Simulation summary

tetragonal Mn2ZnP2 (P42/nmc, no. 137) was studied in r²SCAN linear response, where its Curie-Weiss temperature from linear response equals -2981 K.
Within r²SCAN, tavorite-type LiCo(SO4)F is found to have a V/N of 11 Å³ per atom.
In the lab, CdS (P63mc) shows a cohesive energy of 2.84 eV per atom (heats of formation). In the lab, CdS (greenockite, hexagonal, P63mc) shows a density of 4.82 g/cm³. NaCl-type CdS was studied in r²SCAN+rVV10, where its density equals 6.00 g/cc, its decomposition energy ΔE_d (compound minus competing phases) equals 38 meV/atom and its cohesive energy of the solid equals 2.95 eV atom⁻¹.
Within G₀W₀@r²SCAN, rhombohedral LaY4N5 (R-3m, no. 166) is found to have a theoretical difference between the direct and fundamental G0W0 band gaps without excitonic effects of 0.34 eV.
trigonal MnFeGaGe2 (P3m1, no. 156) was studied in r²SCAN, where its maximum local magnetic moment equals 3.16 μB, its μ_0M equals 0.00 T, its absolute value of the spin polarization at E_F equals 0.0 % and its lowest energy among non-FM spin configurations, referenced to FM equals -29.7 meV per magnetic atom.
tetragonal La2Fe2O3S2 (I4/mmm, no. 139) was studied in HSE, where its theoretical direct band gap equals 2.94 eV.
tetragonal Cr4Ti4N7 (P4/mmm, no. 123) was studied in r²SCAN, where its heat of formation equals -1.3 eV atom⁻¹.
triclinic Na2PbGe2O7 (P-1, no. 2) was studied in the learned potential PET-MAD, at its own relaxed structure and not DFT's, where its V_0 (MLIP-relaxed structure) equals 13.43 Å³ per atom, its MLIP formation energy (MLIP-relaxed structures) equals -1.673 eV atom⁻¹ and its MLIP energy above competing phases (MLIP-relaxed structures) equals 12 meV/atom.
triclinic Lu2Hf2O7 (P1, no. 1) was studied in HSE, where its theoretical bandgap equals 5.5 eV.
Within r²SCAN, orthorhombic KBaRh4As4 (Cmmm, no. 65) is found to have a K_0 of 69 GPa.
monoclinic NiMnO2(OH)2 (P21, no. 4) was studied in r²SCAN+U, where its G equals 103 GPa and its modulus of elasticity equals 256 GPa.
Within r²SCAN+U+rVV10, Mn3PdO8 (R-3m) (remark: the magnetic order is undecided) is found to have a net magnetization of 0.8 Bohr magnetons per atom.
rhombohedral ScCr2Be6 (R-3m, no. 166) was studied in r²SCAN, where its net magnetization equals 0.0 Bohr magnetons per atom.
Within r²SCAN, orthorhombic Nb3Zn4Al3 (Cmmm, no. 65) is found to have a heat of formation of -0.3 eV atom⁻¹.
LaGaAlH (I41md) was studied in r²SCAN, where its heat of formation equals -0.7 eV atom⁻¹.
Within r²SCAN, rhombohedral MnPdF6 (R-3, no. 148) is found to have a net magnetization of 0.1 Bohr magnetons per atom.